Calculated properties

With r2SCAN meta-GGA, we obtain for rhombohedral GaRu3Sc2 (space group R-3m, No. 166) an unsigned quadrupole coupling constant (QCC) of Ru of 82.1 MHz, a highest NQR transition frequency for Ru of 22.8 MHz, a principal component of the electric field gradient at the gallium site of -8.76 ×10²¹ V/m², an EFG asymmetry (Ga) of 0.00, an unsigned quadrupole coupling constant (QCC) of Ga of 36.2 MHz and a highest NQR transition frequency for Ga of 18.1 MHz.
Calculations on tetragonal Bi2PtFeHf2 (space group I-42d, No. 122) with r2SCAN meta-GGA yield a band gap pressure coefficient of 55.4 meV/GPa, a calculated band gap volume deformation potential of -7.49 eV, a calculated direct band gap deformation potential ∂Eg,dir/∂ln V of -7.99 eV and a bulk modulus −V(∂P/∂V) of 135 GPa.
Calculations on Ca2Ni3PdAs4 (space group P-4m2) with r2SCAN meta-GGA yield an ε2^inter(0.5 eV) of 57, an ε2^inter(0.75 eV) of 56, an ε2^inter(1 eV) of 34, an ε2^inter(1.25 eV) of 30, an ε2^inter(1.5 eV) of 17 and an ε2^inter(2 eV) of 9.5.
Calculations on CaGeIrO6 (space group P-31c) with r2SCAN meta-GGA yield an average Bader charge of Ca of 1.68 e, an average Bader charge of Ge of 2.52 e, an average Bader charge of Ir of 2.28 e and an average Bader charge of O of -1.08 e.
With r2SCAN+U, we obtain for monoclinic MnMgNa2F6 (space group P2_1/c, No. 14) a magnetisation μ0M of 0.49 T.
With r2SCAN meta-GGA, we obtain for La2Cu5Zn12 (space group R-3m) an electronic density of states at the Fermi level N(EF) of 0.39 per eV per atom.
With HSE06 hybrid DFT, we obtain for monoclinic Pt2BaS4 (space group P2_1/m, No. 11) a calculated energy band gap of 2.1 eV.
Calculations on hexagonal Hf5Ge3 (space group P6_3/mcm, No. 193) with r2SCAN meta-GGA yield an avg. Bader vol. (Hf) of 16.4 Å3 and an avg. Bader vol. (Ge) of 23.2 Å3.
Calculations on tetragonal Co3B (space group I-4, No. 82) with HSE06 hybrid DFT yield a calculated energy band gap of 0.0 eV. Measurements on Co3B (Pnma) find a band gap of 0 eV (a metal, no gap).
With r2SCAN meta-GGA, we obtain for orthorhombic PtPd14Fe (space group Amm2, No. 38) a magnetisation μ0M of 0.45 T and a spin polarisation P(EF) of -72 %.
Calculations on Ti2Rh5GaB2 (space group P4/mbm) with r2SCAN meta-GGA yield a ΔHf of -0.8 eV atom⁻¹.
Calculations on tetragonal Rh4Zr3Hf (space group P4/mmm, No. 123) with r2SCAN meta-GGA yield a position of the reflectivity dip of 480 nm and a reflectance at the dip of 32 %.
With r2SCAN meta-GGA, we obtain for tetragonal Ga3PdMg4 (space group P4/mmm, No. 123) a Pd 4d electron count per atom (filled states) of 9.6, a normalized first moment of the occupied Pd 4d projected density of states about EF of -3.23 eV, a Ga 4s electron count per atom (filled states) of 1.6, a normalized first moment of the occupied Ga 4s projected density of states about EF of -6.13 eV, a Ga 4p electron count per atom (filled states) of 2.9 and a normalized first moment of the occupied Ga 4p projected density of states about EF of -3.00 eV.
Calculations on tetragonal Al2Ni2La (space group P4/nmm, No. 129) with r2SCAN meta-GGA yield a 400–700 nm absorption cross section per volume of a sphere in water in the small-particle limit of 21 μm²/μm³ and a 700–1350 nm absorption cross section per volume of a sphere in water in the small-particle limit of 5.7 μm²/μm³.
Calculations on α-EuB2O4 with r2SCAN meta-GGA yield a ΔE to next VB (same spin) of 0.00 eV.
Calculations on triclinic UBrCl4 (space group P-1, No. 2) with r2SCAN+rVV10 shifted to the HSE06 gap yield a static index of refraction (electronic only) of 1.94, an ion-clamped dielectric constant of 3.76, a refractive index n (λ = 589 nm) of 2.02, an optical anisotropy Δn in the long-wavelength limit of 0.081, a birefringence (λ = 589 nm) of 0.108 and a lowest photon energy with direct absorption coefficient α_dir ≥ 1 μm⁻¹ of 3.19 eV.
Calculations on MnYb2S4 thiospinel with r2SCAN meta-GGA yield an Yb 5d projected DOS at the Fermi level (states/eV per Yb atom) of 0.033, an Yb 4f projected DOS at the Fermi level (states/eV per Yb atom) of 1.93, a Mn 3d projected DOS at the Fermi level (states/eV per Mn atom) of 0.17 and a S 3p projected DOS at the Fermi level (states/eV per S atom) of 0.24.
With r2SCAN meta-GGA, we obtain for triclinic Ba9Nb2OCN10 (space group P-1, No. 2) a me* (2° from [100]) of 0.97 mₑ, a conduction-band effective mass 5° off the ac-plane normal of 2.3 mₑ and an electron mass 6° off the c-axis of 4.1 mₑ.
With r2SCAN+U, we obtain for tetragonal NiCd2F6 (space group P4_2/mnm, No. 136) a conduction-band effective mass parallel to the ab plane of 0.49 mₑ and a c-axis electron effective mass of 0.46 mₑ.
Calculations on La2IrPd (space group P21/m) with r2SCAN meta-GGA (remark: metallic, and in good metals electrons carry most of the heat) yield a Pugh ratio (K/G) of 3.61, a speed of sound (longitudinal) of 3.36 km s⁻¹, a S-wave velocity VS of 1.51 km s⁻¹, a mean sound velocity vm of 1.70 km s⁻¹, a Debye temperature θD of 174 K and an amorphous limit of the lattice thermal conductivity of 0.42 W/(m·K).
With r2SCAN meta-GGA, we obtain for cubic GaNiCoCr (space group F-43m, No. 216) a magnetic moment of 1.0 μB per atom.
Calculations on Ho5Rh3 (space group P63/mcm) with r2SCAN meta-GGA yield a R at λ = 450 nm of 50 %, a R at λ = 550 nm of 52 %, a R at λ = 633 nm of 55 % and a R at λ = 650 nm of 56 %.
Calculations on hexagonal NiSc6Sb2 (space group P-62m, No. 189) with r2SCAN meta-GGA yield an average Bader charge of Sc of 1.28 e, an average Bader charge of Ni of -3.20 e and an average Bader charge of Sb of -2.24 e.
With r2SCAN meta-GGA, we obtain for trigonal PdF3 (space group P321, No. 150) an ωp of 1.59 eV, an RMS Fermi velocity of 2.47 ×10⁵ m/s, a ρλ of 51.4 ×10⁻¹⁶ Ω m², a smallest principal plasma frequency of 1.47 eV, an ωp,max of 1.81 eV and a ρλ along the most favorable axis of 42.0 ×10⁻¹⁶ Ω m².